{"formula": "rutile titanium(IV) oxide", "sg": "P42/mnm", "xc": "DFT-r2SCAN", "remark": "doubtful: it includes the strain energy of another functional's geometry", "energy relative to the P42/nmc phase [meV atom⁻¹]": -118.4}
{"formula": "Cs2AgBiSb2", "sg": "P-4m2", "xc": "RPBE", "cell volume per atom [Å3/atom]": 43.3}
{"formula": "Y6AlC2Pb", "sg": "P4/mmm", "case": "-3% (001) biaxial strain", "xc": "DFT-r2SCAN", "theoretical energy band gap [eV]": 0.00}
{"formula": "Sc4In3N7", "sg": "C2/m", "case": "uniaxial ε_[010] = +2%, ε_⊥ = 0", "xc": "optB88-vdW", "reciprocal of the direction-averaged inverse hole effective mass [mₑ]": 0.454}